When inward diffusion of F at the Mo(110) surface (1.8 F atoms/nm², from its most stable site on the surface to that 2.15 to 4.3 Å deep) is calculated with BEEF-vdW on rescaled rev-vdW-DF2 geometries (remark: not checked against measurements), the energy barrier for the entire pathway, neglecting zero-point vibrational energy is 6.18 eV.
We ran a collision-limit estimate on PBE0-D3(BJ) on the gas-phase reaction MgCp(SiMe3) → MgCp + SiMe3 (remark: not checked against measurements) and found that its common logarithm of an upper bound on the high-pressure-limit rate constant in s⁻¹ at 200 °C is -7.8, its common logarithm of an upper bound on the high-pressure-limit rate constant in s⁻¹ at 300 °C is -3.4 and its common logarithm of an upper bound on the high-pressure-limit rate constant in s⁻¹ at 400 °C is -0.3.
We ran B2GP-PLYP-D3(BJ)//ωB97X-D3(BJ) on the gas-phase ion-pair formation e⁻ + ZnMe(OAc) → Zn(OAc)⁺ + CH3⁻ + e⁻ (remark: not checked against measurements) and found that its thermodynamic threshold (T = 0 K) is 11.08 eV.
When the gas-phase dissociative electron attachment e⁻ + Mo(MeCp)(CO)(NO) → Mo(MeCp)(CO) + NO⁻ is calculated with PBE0-D3(BJ)//ωB97X-D3(BJ) (remark: not checked against measurements; a ground state's spin is unsure), the thermodynamic threshold (T = 0 K) is 3.15 eV.